DFT results

Crystal; Case; Method; Remark; Result
a-In–Ga–Zn–O with cation ratio In:Ga:Zn = 2:1:3; Ga atom (bonded to 4 O at 1.82 to 1.88 Å), melt-quench model no. 7, without defects; LAK on r2SCAN geometries; "such values missed their lab check; a learned potential made the glass"; ⁷¹Ga C_Q -6.4 MHz
hydroxylated α-cristobalite SiO₂(101) (single silanols, 4.9 OH/nm²); "band of the antisymmetric N-C stretch of CH2 bonded to C and N (mixed with the skeletal bend at CH2 bonded to two C; one mode per cell) at the reacting site after the step O-H* + SiMe3(NC4H8) → O-SiMe2(NC4H8)* + CH4, 1.6 nm² surface cell"; DFT (PBEsol); "not checked against measurements; the product may have lower forms; rough, from few k-points"; total in-plane IR intensity per cell (both components added) 70 km/mol
homogeneous gas-phase silylation step CoCl₂ + Si₂H₆ → Co(SiH₃)Cl + SiH₃Cl; -; PBE0-D3(BJ)//ωB97X-D3(BJ); not checked against measurements; activation enthalpy ΔH‡ at 298 K (quartet pathway, relative to isolated reactants) 62.0 kJ/mol
a-In–Ga–Zn–O with cation ratio In:Ga:Zn = 3:2:1; In atom (bonded to 5 O at 2.07 to 2.15 Å), melt-quench model no. 3, without defects; r2SCAN with semicore states; "such values missed their lab check, which had only other elements; a learned potential made the glass"; C_Q(¹¹⁵In) 217 MHz
GaAlAs2 (P-4m2) with Be on 3.12% of the Ga sites (3.4×10²⁰ cm⁻³); ordered alloy, periodic array of neutral dopants, at the undoped r2SCAN lattice, no spin-orbit coupling; r2SCAN meta-GGA; not checked against measurements; "energy of the VBM above the Fermi level for the undoped host at the same hole concentration, assuming rigid bands 0.122 eV; rigid-band DOS at EF of the host at the same p-type carrier concentration 4.7e+21 per eV per cm³"
one Ne atom on free-standing pristine monolayer InSe; at the transition state for passing through; r2SCAN+rVV10; -; "max. atomic displacement (sheet) 0.25 Å; membrane deformation energy 0.57 eV; total m_spin 0.00 μ_B"
diamond (carbon); Al(C)–Cᵢ complex, charge -2, Cs symmetry, local vibrational mode: the highest of 5 found about its light atoms, mainly a stretch of C-C; RPBE at r2SCAN's lattice; the defect has a further local mode, which wasn't calculated; harm. freq. 1825 cm⁻¹
reaction Ru(tmm)(CO)3* → Ru(CH2C(CH)CH2)(CO)3* + H* on Al-terminated RuAl(100) precovered with 3.1 CH3CH(CH2)CH3 per nm²; 1.61 nm² cell, tmm: trimethylenemethane; RPBE//rev-vdW-DF2; -; "apparent activation energy relative to the gas-phase reactant 3.14 eV; TS energy shift, covered minus clean surface, gas-referenced 1.94 eV"
a-In–Ga–Zn–O with cation ratio In:Ga:Zn = 1:4:1; In atom (bonded to 4 O at 2.02 to 2.08 Å), melt-quench model no. 6, without defects; r2SCAN with semicore states; "such values missed their lab check, which had only other elements; a learned potential made the glass"; C_Q(¹¹⁵In) -197 MHz
amorphous In-Ga oxide (In:Ga = 3:1); "In atom (bonded to 5 O; to 6 O without the defect; 2.16 Å from the defect) at an O vacancy (charge 0; the missing O was bonded to 4 In; nearest metals In at 1.5 Å, In at 2.2 Å, In at 2.2 Å, In at 2.5 Å and In at 3.7 Å)"; r2SCAN meta-GGA; "not checked against measurements; a learned potential made the glass; with the core hole its sign may differ"; "initial-state chemical shift of the In 1s binding energy from its mean in the defect-free film 0.60 eV; initial-state indium 1s core-electron binding energy minus that of the same atom without the defect 0.51 eV"
N vacancy near the interface of SiO2 on Si3N4 (model 2); within a-Si₃N₄, 2.2 Å beyond interface 2, first shell of 3 Si; TASK; "one site in one model; a metastable level in HSE06; not converged with the cell's size; the same calculation in HSE06 missed its lab check"; +3/+2 CTL referenced to the VBM of amorphous Si₃N₄ 2.01 eV
MoCl₅ at the mono-Cl-terminated Si(111) surface, one Cl per topmost Si; molecular adsorption, coverage 0.87 nm⁻²; r2SCAN+rVV10; the gap nearly closes, so it's sensitive to the cell and method; "shortest nonbonded Cl···Cl distance between adsorbate and surface 3.56 Å; largest-magnitude change in Mo-Cl bond length on adsorption (signed) -0.016 Å"
AlAs (F-43m) with Cd on 1.56% of the Al sites (3.4×10²⁰ cm⁻³); periodic array of neutral dopants, at the undoped r2SCAN lattice, no spin-orbit coupling; r2SCAN meta-GGA; "not checked against measurements; its carriers are neither clearly free nor bound"; "normalised unfolded VB group velocity vs. the undoped VB, at the one-hole-per-dopant Fermi level 0.83; unfolded valence-band spectral weight retained at the filling level for one hole per dopant atom 64 %; share of the band on Cd in the valence band at the level that one hole per dopant would reach 5.8 %; share of the band on the replaced atom before doping, valence band, at the level that one hole per dopant would reach 0.3 %"
bare Ta(110); "surface Ta atom (bonded to 10 Ta, and to Cl of the adsorbate; level with the adsorbate-free surface's top heavy atom; one of 4 alike) beside the adsorbed product of the step HfCl4 → HfCl3* + Cl*, coverage 0.81 per nm²"; r2SCAN on r2SCAN+rVV10 geometries; the product may have lower forms; "ground-state q_Bader(Ta) 0.07 e; q_Bader(Ta) with the core hole (hole charge included) -0.62 e"
a 5-atom Nb cluster on Al(111); lowest form found, unreacted with the surface; DFT (PBEsol); "the same calculation in r2SCAN+rVV10 missed its lab check; rests on an intact structure that is metastable against reacting with the surface; the program warned about an electronic state"; cohesive energy per atom of the adsorbed cluster, including its bonding to the surface, vs. free atoms (positive = bound) 6.17 eV
gas-phase abstraction Ir(EtCp)(CO)2 + H → Ir(cyclo[C(CHCH3)CHCHCHCH])(CO)2 + H2; -; PW6B95-D3(BJ)//ωB97X-D3(BJ); the same calculation in ωB97M-V missed its lab check on transition metals' reaction enthalpies; enthalpy of reaction at 298 K -71.0 kJ/mol